Computed values

crystal & system & method & remark & result \\
\hline
clean In0.5Ga0.5As(110) surface & surface As atom (bonded to 2 Ga and In; 0.2 Å below the surface's top heavy atom; one of 3 alike) & HSE06 ΔSCF on r2SCAN+rVV10 geometries & its lab check passed, but had no case like this; the alloy is an ordered stand-in; its calibration, in a metal, may not carry over & As 3d5/2 photoelectron peak position on a vacuum-referenced binding-energy scale calibrated with one experimental line 45.33 eV \\
gas-phase reaction Ag(hfac)(NH3) → Ag(hfac) + NH3 & hfac: hexafluoroacetylacetonato & a collision-limit estimate on PBE0-D3(BJ) & not checked against measurements & log10(k∞,max/s⁻¹) at 200 °C 5.0; log10(k∞,max/s⁻¹) at 300 °C 7.1; log10(k∞,max/s⁻¹) at 400 °C 8.5 \\